| Compound | Symmetry | Method | ΔE_mix vs. Cm AgHg2GaS2Se2 and Cm AgZn2GaS2Se2 [meV/atom] |
|---|---|---|---|
| AgZnHgGaS2Se2 | Cm | HSE | 4.689 |